Simulation summary

| crystal | symmetry | method | remark | heat of formation [eV atom⁻¹] |
|---|---|---|---|---|
| HfTa2NbC4 | Pmmm | DFT-LDA | doubtful: it includes the strain energy of another functional's geometry | -0.78 |
| RbLiCdS2 | I-4m2 | PET-MAD-S 1.6+D3(BJ) (machine-learned potential) | - | -1.32 |
| LiScCuAl | F-43m | HSE06 hybrid DFT | - | -0.39 |
| LiBaP | P4/nmm | HSE06 hybrid DFT | - | -1.05 |
| MgHgZn3Se5 | R3m | DFT (PBEsol) | - | -0.66 |
| NbIrSi | F-43m | RPA@r2SCAN | - | -0.70 |
| In4Al3NP6 | R3m | r2SCAN+rVV10 | - | -0.36 |
| Ag3Au3TaNbS8 | C222 | r2SCAN-L | - | -0.47 |